DFT results

Al4N3P (P-43m) by HSE => calculated min. direct gap 0.730 eV
Ba2Mg2Bi2O (P63/mmc) by r²SCAN => calculated min. direct gap 1.315 eV